DFT results

- trigonal ZrGeCSi (P3m1): GGA-PBEsol formation energy -0.1 eV atom⁻¹
- orthorhombic In2B2SbP3 (Fmm2): r²SCAN (remark: doubtful: it includes the strain energy of another functional's geometry) formation energy 0.1 eV atom⁻¹
- cubic trinickel aluminide (Ni3Al) (Fm-3m): PET-OMat-S (machine-learned potential) formation energy -0.4 eV atom⁻¹; vs experiment: Ni3Al (L1_2, Pm-3m): formation enthalpy -36.6 kcal/mol
- orthorhombic Ag3CuAl8 (C222): MACE-MPA-0 (machine-learned potential) formation energy 0.0 eV atom⁻¹
- rhombohedral Cu2NbBiO6 (R-3): SevenNet-l3i5 (machine-learned potential) formation energy -1.3 eV atom⁻¹
- cubic AgCuNiIn (F-43m): DFT-LDA formation energy 0.0 eV atom⁻¹
- Sr3ZrSn2O9 (Cmmm): MACE-MPA-0 (machine-learned potential) formation energy -2.7 eV atom⁻¹
- trigonal ordered HgBeS1.5Se0.5 (P3m1): SevenNet-l3i5 (machine-learned potential) formation energy -0.4 eV atom⁻¹
- monoclinic IrNi3Ge2Si2 (Pm): GGA-PBEsol formation energy -0.5 eV atom⁻¹
- tetragonal SrAgSF (P4/nmm): r²SCAN formation energy -2.3 eV atom⁻¹
- tetragonal Sr3SnTi2O9 (P4/mmm): GGA-PBE formation energy -2.8 eV atom⁻¹
- hexagonal La2ScAlO6 (P-6m2): MACE-MPA-0 (machine-learned potential) formation energy -3.4 eV atom⁻¹
- orthorhombic Fe2Ni (Cmcm): GGA-PBE formation energy 0.0 eV atom⁻¹
- hexagonal Cr3Fe3Sn2 (P-6m2): MACE-MPA-0 (machine-learned potential) formation energy 0.2 eV atom⁻¹
- B-tantalum(V) oxide: SCAN (remark: doubtful: it includes the strain energy of another functional's geometry) formation energy -3.1 eV atom⁻¹; vs experiment: Ta2O5 (phase not stated): formation enthalpy -2050 kJ/mol (293 K)
- trigonal ordered Ga0.5Al1.5BAs3 (P31m): revTPSS formation energy -0.1 eV atom⁻¹
- tetragonal ordered Ba0.5Sr0.5RuO3 (P4/mmm): optB86b-vdW (remark: doubtful: it includes the strain energy of another functional's geometry) formation energy -2.0 eV atom⁻¹
- tetragonal CaPbTi2O6 (P4mm): revPBE (remark: doubtful: it includes the strain energy of another functional's geometry) formation energy -2.5 eV atom⁻¹
- tetragonal ordered LiTa0.5Nb0.5O3 (P4/mmm): r²SCAN+rVV10 (remark: doubtful: it includes the strain energy of another functional's geometry) formation energy -2.8 eV atom⁻¹
- trigonal HgMnSeTe (P3m1): MACE-MPA-0 (machine-learned potential) formation energy -0.3 eV atom⁻¹
- triclinic Li5Mn3Si2O10 (P1): PBE+U formation energy -2.5 eV atom⁻¹
- monoclinic Mg5CuO6 (P2/m): GGA-PBE formation energy -2.3 eV atom⁻¹
- orthorhombic PtCoGeSi (Pmn21): rev-vdW-DF2 (remark: doubtful: it includes the strain energy of another functional's geometry) formation energy -0.5 eV atom⁻¹
- tetragonal ordered Rb0.5K0.5PbCl3 (P4/mmm): DFT-LDA formation energy -1.6 eV atom⁻¹